First-principles data

Formula & Case & Method & Remark & Result \\
\hline
hydroxylated α-Al2O3(0001), with 15.3 bridging OH per nm² & Cu atom (in C8H17Cu2N2; bonded to N and Cu, and to O of the surface; one of 2 alike) of the adsorbed product of the step O-H* + [Cu(iPr-amd)]2 → O-Cu2(iPr-amd)* + HiPr-amd (iPr-amd = N,N'-diisopropylacetamidinato), coverage 0.73 per nm² & PBEsol ΔSCF on r2SCAN+rVV10 geometries & its lab check passed, but had no case like this; its calibration, in a metal, may not carry over; the product may have lower forms; less sure for a transition metal in a compound & BE(Cu 2p3/2) relative to E_vac of the surface prior to adsorption (single-line experimental calibration) 936.65 eV \\
clean Cu(110) surface & surface Cu atom (bonded to H and 7 Cu; 0.1 Å above the adsorbate-free surface's top heavy atom) beside the adsorbed product of the step SiH4 → SiH3* + H*, areal coverage of 0.93 per square nanometer & RPBE ΔSCF on r2SCAN+rVV10 geometries & its lab check passed, but had no case like this; the product may have lower forms & EB(Cu 2p3/2) (EF = 0, calibrated to one experimental line) 932.60 eV; Cu 2p3/2 core-level shift with respect to the substrate line -0.21 eV \\
bare (111) face of Cu2O & surface Cu atom (bonded to O, and to Zn of the adsorbate; 1.2 Å below the adsorbate-free surface's top heavy atom) beside reacted ZnEt2 (split into C2H5Zn (on Cu and O) and C2H5O (with O from the slab, with no bond to the surface)), areal coverage of 0.81 per square nanometer & r2SCAN ΔSCF on r2SCAN+rVV10 geometries & its lab check passed, but had no case like this; another termination may be more stable; the surface is metastable, as it has a lower form; includes a rearrangement of the slab; its calibration, in a metal, may not carry over; other products may be lower; less sure for a transition metal in a compound & BE(Cu 2p3/2) relative to E_vac of the surface prior to adsorption (single-line experimental calibration) 937.89 eV \\